Computed values

PBEsol predicts that a neutral H interstitial in Sc4Ru3Co (space group I4/mmm) (32-atom cell, from the pure elements) has a defect formation energy of -0.87 eV.
r2SCAN+rVV10 predicts that the neutral point defect Va_Se (site 3 of 6) in TiMo2Se6 (space group P3m1) (36-atom cell, chemical potentials of the pure elements) has a defect formation energy of 3.43 eV.
HSE06 gives a neutral Cl vacancy (site 2 of 2) in KNaSn2Cl6 (space group R3) (40-atom cell, from the pure elements) (remark: doubtful: it includes the strain energy of another functional's geometry) a defect formation energy of 3.25 eV.
r2SCAN-L predicts that a neutral Pt vacancy (site 1 of 3) in Sr2CaPt4Ga3 (space group P-4m2) (30-atom cell, from the pure elements) (remark: doubtful: it includes the strain energy of another functional's geometry) has a defect formation energy of 1.45 eV.
r2SCAN+SOC gives the neutral point defect Va_Ca in SrCaAuSi3 (space group Fmmm) (24-atom cell, chemical potentials of the pure elements) a defect formation energy of 3.46 eV.
HSE06 predicts that the neutral point defect Pt_Fe (next to 13 Fe and 1 Pt) in Fe8Pt (space group I4/mmm) (in the iron-rich limit, using a cell of 27 atoms) (remark: doubtful: it includes the strain energy of another functional's geometry) has a defect formation energy of 0.17 eV.
MACE-MPA-0 (machine-learned potential) predicts that the neutral point defect O_i in La4Pt (space group I4/m) (25-atom cell, chemical potentials of the pure elements) has a defect formation energy of -5.82 eV.
LDA predicts that a neutral S vacancy (site 2 of 2) in SrCu2GeS4 (space group P3221) (24-atom cell, from the pure elements) has a defect formation energy of 2.40 eV.
PBEsol gives the neutral point defect In_i in In7GaP7Sb (space group Cm) (32-atom cell, chemical potentials of the pure elements) a defect formation energy of 2.55 eV.
PBEsol predicts that the neutral point defect Va_Al (site 2 of 3) in CuAl5 (space group P-6m2) (in the copper-rich limit, using a cell of 24 atoms) has a defect formation energy of 0.55 eV.
r2SCAN+SOC gives a neutral Sc vacancy (8-fold site) in Sc4AgCu2Al (space group R-3m) (32-atom cell, from the pure elements) (remark: doubtful: it includes the strain energy of another functional's geometry) a defect formation energy of 2.23 eV.
PBEsol gives the neutral point defect Mg_Ba (13-fold site) in Ba4MgIn (space group P4/mmm) (24-atom cell, chemical potentials of the pure elements) a defect formation energy of 0.65 eV.
SevenNet-l3i5 (machine-learned potential) gives a neutral Al-on-Sc antisite (next to 8 Al) in Sc4AgAl3 (space group Pmmm) (32-atom cell, from the pure elements) a defect formation energy of 0.49 eV.
PET-OMat-S (machine-learned potential) gives the neutral point defect Ni_Mg (14-fold site) in Mg3Ni2In2 (space group R-3m) (28-atom cell, chemical potentials of the pure elements) a defect formation energy of 0.31 eV.
HSE06 gives the neutral point defect Va_Pd in BaPdSb2 (space group P21/m) (32-atom cell, chemical potentials of the pure elements) (remark: doubtful: it includes the strain energy of another functional's geometry) a defect formation energy of 1.74 eV.
r2SCAN predicts that the neutral point defect H_i in TiNb2Zn6 (space group P6/mmm) (27-atom cell, chemical potentials of the pure elements) has a defect formation energy of 0.09 eV.
PBEsol predicts that the neutral point defect Va_Ga (site 3 of 4) in CuGa5Te8 (space group C2) (42-atom cell, chemical potentials of the pure elements) (remark: doubtful) has a defect formation energy of 1.63 eV.
r2SCAN+D3(BJ) gives a neutral V vacancy (7-fold site) in V2Se3 (space group C2/m) (30-atom cell, V-rich) (remark: doubtful) a defect formation energy of 2.39 eV.
PBEsol gives the neutral point defect Va_Pb (site 2 of 4) in Pb4Sn2S3Se3 (space group Pmm2) (24-atom cell, chemical potentials of the pure elements) a defect formation energy of 1.44 eV.
LDA gives the neutral point defect Va_Se (next to 3 Hf) in Hf2SnSe6 (space group C2/m) (27-atom cell, chemical potentials of the pure elements) (remark: doubtful: it includes the strain energy of another functional's geometry) a defect formation energy of 2.14 eV.
SevenNet-0 (machine-learned potential) predicts that the neutral point defect Nb_W in Nb2VWC3 (space group R3m) (28-atom cell, chemical potentials of the pure elements) has a defect formation energy of -1.18 eV.
PBEsol gives a neutral W vacancy (site 2 of 2) in TaNbW2Co12 (space group Pmm2) (32-atom cell, from the pure elements) a defect formation energy of 4.38 eV.
LDA gives the neutral point defect Va_P (site 5 of 7) in InGaAl5P7 (space group R3m) (42-atom cell, chemical potentials of the pure elements) (remark: doubtful: it includes the strain energy of another functional's geometry) a defect formation energy of 4.20 eV.
PBEsol predicts that a neutral In vacancy (site 1 of 2) in Pd15AuIn4 (space group P4/mmm) (40-atom cell, from the pure elements) has a defect formation energy of 3.55 eV.
r2SCAN gives the neutral point defect Y_Ag (6-fold site) in YAg5 (space group F-43m) (in the silver-rich limit, using a cell of 24 atoms) a defect formation energy of 1.39 eV.
r2SCAN predicts that the neutral point defect Va_O in TlCrC2O6 (space group R-3) (30-atom cell, chemical potentials of the pure elements) has a defect formation energy of 4.50 eV.
HSE06 gives a neutral Li vacancy in elpasolite-type K2LiFeF6 (space group Fm-3m) (40-atom cell, from the pure elements) (remark: doubtful: it includes the strain energy of another functional's geometry) a defect formation energy of 7.22 eV.
PBEsol gives the neutral point defect Ni_Cu (next to 8 Co, 2 Cu and 2 Ni) in Co5Ni3Cu2 (space group Pm) (40-atom cell, chemical potentials of the pure elements) (remark: doubtful: it relaxed to a cell whose proportions differ from the given one's by over 8%) a defect formation energy of -0.39 eV.
r2SCAN gives the neutral point defect Sc_Co in Sc3CoZn2 (space group P4/mmm) (24-atom cell, chemical potentials of the pure elements) a defect formation energy of 2.13 eV.
LDA gives a neutral Ag vacancy in BaAg2Al2 (space group I4/mmm) (25-atom cell, from the pure elements) (remark: doubtful: it includes the strain energy of another functional's geometry) a defect formation energy of 1.18 eV.
AM05 predicts that the neutral point defect Li_Ti (6-fold site) in LiFeTi2O6 (space group R3) (40-atom cell, chemical potentials of the pure elements) (remark: not the ground state; doubtful: it includes the strain energy of another functional's geometry) has a defect formation energy of 6.26 eV.
HSE06 gives the neutral point defect Va_O (site 5 of 5) in Fe2B2O5 (space group P-1) (36-atom cell, chemical potentials of the pure elements) (remark: doubtful: it includes the strain energy of another functional's geometry) a defect formation energy of 5.28 eV.